DFT results

Compound	Space group	Functional	Crystallographic density Dx [g cm⁻³]	ΔE vs. competing phases [meV per atom]	N(EF) [per eV per atom]
Sr3AgZn	P21/m	PBEsol	4.30	16	0.67